Compound	Symmetry	Method	Result
Mn2VTiAs4	P2/m, No. 10	r2SCAN	EFG V_zz (Ti) -3.70 ×10²¹ V/m²; η_Q(Ti) 0.21; magnitude of C_Q(Ti) 22.1 MHz; max. NQR freq. (Ti) 4.72 MHz; EFG V_zz (V) -2.88 ×10²¹ V/m²; η_Q(V) 0.93
SrLaAgTeS2	Cmcm	r2SCAN+rVV10	EFG V_zz (La) 8.20 ×10²¹ V/m²; η_Q(La) 0.61; magnitude of C_Q(La) 40.8 MHz; max. NQR freq. (La) 8.41 MHz; EFG V_zz (Te) -12.9 ×10²¹ V/m²; η_Q(Te) 0.50
GdCeO2S	P3m1, No. 156	r2SCAN	EFG V_zz (Gd) 0.97 ×10²¹ V/m²; η_Q(Gd) 0.00; magnitude of C_Q(Gd) 29.9 MHz; max. NQR freq. (Gd) 15.0 MHz; EFG V_zz (S) 1.27 ×10²¹ V/m²; η_Q(S) 0.00
HfTa5C5	C2/m	r2SCAN	EFG V_zz (Hf) 3.51 ×10²¹ V/m²; η_Q(Hf) 0.90; magnitude of C_Q(Hf) 286 MHz; max. NQR freq. (Hf) 56.0 MHz
C24H46Cl2P2Pd	P-1	r2SCAN+rVV10	EFG V_zz (P) -5.59 ×10²¹ V/m²; η_Q(P) 0.22; EFG V_zz (Cl) 19.5 ×10²¹ V/m²; η_Q(Cl) 0.17; magnitude of C_Q(Cl) 38.6 MHz; max. NQR freq. (Cl) 19.4 MHz
Sr3CaSe4	P4/mmm	r2SCAN+rVV10	EFG V_zz (Ca) -0.85 ×10²¹ V/m²; η_Q(Ca) 0.00; magnitude of C_Q(Ca) 0.843 MHz; max. NQR freq. (Ca) 0.181 MHz
Al4Pd2Ir	Cmmm, No. 65	r2SCAN	EFG V_zz (Pd) 5.52 ×10²¹ V/m²; η_Q(Pd) 0.60; magnitude of C_Q(Pd) 88.1 MHz; max. NQR freq. (Pd) 24.9 MHz
C12H14FeN4O6	P-1, No. 2	r2SCAN+rVV10	EFG V_zz (Fe) 14.9 ×10²¹ V/m²; η_Q(Fe) 0.45
Ga4AgMg	F-43m, No. 216	r2SCAN	EFG V_zz (Mg) 0.00 ×10²¹ V/m²; EFG V_zz (Ag) 0.00 ×10²¹ V/m²; EFG V_zz (Ga) -1.13 ×10²¹ V/m²; η_Q(Ga) 0.00; magnitude of C_Q(Ga) 4.67 MHz; max. NQR freq. (Ga) 2.33 MHz
In4PtMg	Cmcm, No. 63	r2SCAN	EFG V_zz (Mg) 2.14 ×10²¹ V/m²; η_Q(Mg) 0.11; magnitude of C_Q(Mg) 10.3 MHz; max. NQR freq. (Mg) 3.09 MHz
V4TaB6	Cmmm, No. 65	r2SCAN	EFG V_zz (Ta) 6.61 ×10²¹ V/m²; η_Q(Ta) 0.82; magnitude of C_Q(Ta) 506 MHz; max. NQR freq. (Ta) 101 MHz
PbCsPSe4	P2_1/m, No. 11	r2SCAN+rVV10	EFG V_zz (Cs) 6.00 ×10²¹ V/m²; η_Q(Cs) 0.84; magnitude of C_Q(Cs) 0.498 MHz; max. NQR freq. (Cs) 0.099 MHz; EFG V_zz (Pb) 15.8 ×10²¹ V/m²; η_Q(Pb) 0.34
C16H17NO6	P-1	r2SCAN+rVV10	EFG V_zz (N) -2.40 ×10²¹ V/m²; η_Q(N) 0.08; magnitude of C_Q(N) 1.19 MHz; max. NQR freq. (N) 0.913 MHz
K3Ga2Sb2	Immm	r2SCAN+rVV10	EFG V_zz (Ga) 7.72 ×10²¹ V/m²; η_Q(Ga) 0.78; magnitude of C_Q(Ga) 31.9 MHz; max. NQR freq. (Ga) 17.5 MHz; EFG V_zz (Sb) 15.4 ×10²¹ V/m²; η_Q(Sb) 0.51
Ga2Y5B8	P4/mbm, No. 127	r2SCAN	EFG V_zz (Ga) -3.55 ×10²¹ V/m²; η_Q(Ga) 0.99; magnitude of C_Q(Ga) 14.7 MHz; max. NQR freq. (Ga) 8.45 MHz
Sc2La2Si2C	I4/mmm, No. 139	r2SCAN	EFG V_zz (La) -8.20 ×10²¹ V/m²; η_Q(La) 0.00; magnitude of C_Q(La) 40.9 MHz; max. NQR freq. (La) 8.76 MHz; EFG V_zz (Sc) -10.3 ×10²¹ V/m²; η_Q(Sc) 0.00